Simulation summary

When the Ca-Pd-Sn compound Ca2PdSn3 [Cm, monoclinic] is calculated with AM05 (remark: doubtful: it includes the strain energy of another functional's geometry), the formation enthalpy is -0.63 eV/atom.
We ran rev-vdW-DF2 on AuAlS2 (gold aluminum sulfide) [R-3m, rhombohedral] (remark: without LO-TO splitting) and found that its highest Γ-point phonon frequency is 462 cm-1.